At the r2SCAN level, TaCo$_2$Ni (space group I$\bar{4}$m2) shows a magnetic moment per atom of 0.51 μ_B/atom.
At the MACE-MPA-0+D3(BJ) (machine-learned potential) level, Y$_3$ScRh$_4$Te$_4$ (space group P$\bar{4}$3m) shows an atomic volume of 21.9 Å³ per atom.
At the r2SCAN+SOC level, a neutral Ge vacancy (VGe) (5-fold site) in Sr$_2$MgRh$_4$Ge$_3$ (space group P$\bar{4}$m2) (30-atom cell) shows a density of states within about 0.4 eV of the Fermi energy of 0.400 states/eV per atom.
At the PBEsol level, a BaNiAuP(101) slab (space group P4/nmm) (3.7 Å film) shows an IP of 4.42 eV.
According to PBEsol, a (10$\bar{1}$0)-oriented film of CrIr$_5$ (about 12 Å thick ({11-20} on the underlying hexagonal axes), with Co for the outermost Ir) (remark: doubtful) has a magnetic moment per atom of 0.35 μ_B/atom.
At the PBEsol level, a neutral Au vacancy (site 5 of 7) in Au13Cu3 (space group Amm2) (32-atom cell) shows a density of states within about 0.4 eV of the Fermi energy of 0.288 states/eV per atom.
At the LDA level, La$_{12}$AlSn$_3$ (space group P4/mmm) shows a density of states within about 0.4 eV of the Fermi energy of 1.122 states/eV per atom.
At the r2SCAN level, a neutral Ba vacancy (VBa) in BaSn$_2$Ge$_2$ (space group I4/mmm) (25-atom cell, from the pure elements) shows an energy of formation of 2.84 eV.